{"formula": "As1 Nb4 P3", "sg": "#25", "case": "biaxially strained by -3% in the (001) plane", "xc": "MS-PBEl", "density of states within about 0.2 eV of the Fermi energy [states/eV per atom]": 0.170, "strain energy Es [meV atom⁻¹]": 34.58, "half-trace of the in-plane stress tensor (compression negative) [GPa]": -11.23}
{"formula": "Cd5 Mg2 S1 Te6", "sg": "#160", "case": "(0001)-plane biaxial strain: +2.4%, cell clamped out of plane", "xc": "DFT (PBEsol)", "remark": "without LO-TO splitting", "maximum zone-center phonon frequency (no LO-TO splitting) [cm-1]": 341}
{"formula": "Ge1 N2 O1 Si1", "sg": "#8", "case": "biaxially strained by +1% in the (001) plane", "xc": "DFT (PBEsol)", "mean atomic volume [Å^3/atom]": 13}
{"formula": "Al4 C2 Mn1 Re3 Y2", "sg": "#69", "xc": "DFT (r2SCAN)", "calculated Eg [eV]": 0.0}
{"formula": "TiSiC2", "sg": "P-4m2", "case": "-1% uniaxial strain along [001]", "xc": "DFT (r2SCAN)", "remark": "without LO-TO splitting", "maximum zone-center phonon frequency (no LO-TO splitting) [cm-1]": 824}
{"formula": "Cu1 Pt1 W1 Zn1", "sg": "#216", "xc": "hybrid DFT (HSE06)", "minimum optical phonon frequency ω_min at the Γ point (imaginary modes negative) [cm-1]": 112.1}
{"formula": "F1 Hg1", "sg": "#139", "xc": "HSE06+D3", "calculated lowest direct bandgap [eV]": 3.669}
{"formula": "Cl6 Rb1 V1", "sg": "#216", "xc": "MS2", "remark": "doubtful: it includes the strain energy of another functional's geometry", "formation energy per atom [eV/atom]": -1.4}
{"formula": "Al2 In6 O1", "sg": "#225", "xc": "DFT (PBEsol)", "remark": "without LO-TO splitting", "maximum zone-center phonon frequency (no LO-TO splitting) [cm-1]": 199}
{"formula": "Au2 Hg1 S4 Si1", "sg": "#121", "xc": "DFT (r2SCAN)", "formation energy per atom [eV/atom]": -0.2}
{"formula": "Hg2 S1 Se1", "sg": "#122", "xc": "PET-OMat-S (machine-learned potential)", "incompressibility [GPa]": 44}
{"formula": "Ta2NbN3", "sg": "P-62c", "xc": "hybrid DFT (HSE06)", "calculated Eg [eV]": 0.0}
{"formula": "Se2 Sn1 Te2 Zn2", "sg": "#3", "case": "pressure: 4 GPa", "xc": "DFT (PBEsol)", "mean atomic volume [Å^3/atom]": 26}
{"formula": "Ga2B2N3As", "sg": "Cm", "xc": "TASK", "hole conductivity effective mass (directional harmonic mean) [mₑ]": 0.366}
{"formula": "Cl2 Hf1 I4 Rb2", "sg": "#12", "xc": "hybrid DFT (HSE06)", "lattice parameter a [Å]": 13.19, "b-axis lattice constant [Å]": 8.270, "unit cell dimension c [Å]": 6.841, "density ρ [g/cm^3]": 4.214, "average nearest-neighbour interatomic distance [Å]": 2.867, "angle between the a and c axes of the conventional cell [degrees]": 101.5}
{"formula": "CdI2-type HfS₂", "case": "[112̄0] axis strained uniaxially by -4.5%", "xc": "SOGGA11-X", "calculated lowest direct bandgap [eV]": 4.151}
{"formula": "Co1 Cu1 Eu1 P2", "sg": "#119", "xc": "MACE-MPA-0 (machine-learned potential)", "formation energy per atom [eV/atom]": -0.7}
{"formula": "Al4P2AsSb", "sg": "Pmm2", "case": "at 2 GPa", "xc": "DFT (r2SCAN)", "mean atomic volume [Å^3/atom]": 23}
{"formula": "TlPF4", "sg": "C2", "xc": "DFT (PBEsol)", "static k value": 18}
{"formula": "rock-salt BaTe", "sg": "Fm-3m", "case": "+0.75% biaxial strain in the (001) plane", "xc": "DFT (PBEsol)", "calculated lowest direct bandgap [eV]": 1.803}
{"formula": "AuBr3", "sg": "P-1", "case": "at 3 GPa", "xc": "r2SCAN+D3(BJ)", "minimum optical phonon frequency ω_min at the Γ point (imaginary modes negative) [cm-1]": 44.26}
{"formula": "As2 Ba1 Lu2", "sg": "#139", "xc": "DFT (r2SCAN)", "density of states within about 0.2 eV of the Fermi energy [states/eV per atom]": 0.811, "Drude plasma energy ħω_p averaged over directions [eV]": 3.078, "in-plane Drude plasma frequency [eV]": 2.975, "free-carrier plasma energy in the c direction [eV]": 3.274, "directionally averaged resistivity–mean free path product [10⁻¹⁶ Ω m²]": 19.68, "product of resistivity and electron mean free path in the ab plane [10⁻¹⁶ Ω m²]": 18.49}
{"formula": "Hf2 Se3 Te3 Zr1", "sg": "#157", "xc": "DFT (r2SCAN)", "density of states within about 0.4 eV of the Fermi energy [states/eV per atom]": 0.165}
{"formula": "O3 Pt1 Sr1", "sg": "#186", "xc": "hybrid DFT (HSE06)", "minimum optical phonon frequency ω_min at the Γ point (imaginary modes negative) [cm-1]": -148.9}
{"formula": "MgPt4AgSb", "sg": "P4/mmm", "xc": "DFT (r2SCAN)", "mean atomic volume [Å^3/atom]": 17}
{"formula": "Cs1 F4 Tl1 Zn1", "sg": "#107", "xc": "DFT (LDA)", "minimum optical phonon frequency ω_min at the Γ point (imaginary modes negative) [cm-1]": 39.51, "one-third of the trace of the high-frequency dielectric tensor": 3.107, "directionally averaged long-wavelength refractive index": 1.763, "birefringence (ne − no)": -0.038}
{"formula": "Heusler FeCo₂In", "xc": "DFT (LDA)", "density of states within about 0.2 eV of the Fermi energy [states/eV per atom]": 0.476, "mean Fermi speed [10⁵ m/s]": 4.138, "spin polarization near the Fermi level [%]": -8.56, "highest spin moment of any atom [μB]": 2.683}
{"formula": "Ba1 Hf1 Li2 O4", "sg": "#121", "xc": "RPA@r2SCAN", "formation energy per atom [eV/atom]": -2.9}
{"formula": "Co2 Ge2 S1 Te3", "sg": "#160", "case": "at the lattice parameters of Sn₂Ge₂STe₃", "xc": "DFT (PBEsol)", "minimum optical phonon frequency ω_min at the Γ point (imaginary modes negative) [cm-1]": 24.13}
{"formula": "Ag1 Sc1 Sn1 Zn1", "sg": "#47", "xc": "WC", "remark": "doubtful: it includes the strain energy of another functional's geometry", "formation energy per atom [eV/atom]": -0.4}
{"formula": "LiMgSeI", "sg": "R3m", "xc": "r2SCAN-L", "hole conductivity effective mass (directional harmonic mean) [mₑ]": 0.736}
{"formula": "Ge1 Sr1 Te2", "sg": "#166", "xc": "DFT (r2SCAN)", "conduction-band effective mass [mₑ]": 0.22}